{"compound": "Th2Zn17-type Th₂Co₁₇", "system": "+3% strain along the [112̄0] axis, no transverse cell relaxation", "method": "DFT-PBEsol", "magnetic moment per atom [μB per atom]": 1.23, "experiment": "unstrained Th2Co17 (Th2Zn17 type, R-3m): saturation moment per atom 1.27 μB (0 K)"}
{"compound": "ilmenite CdSnO₃", "space_group": "R3̄, #148", "method": "DFT-PBEsol", "remark": "doubtful", "direction-averaged hole mass m_h (harmonic mean) [m₀]": 2.506}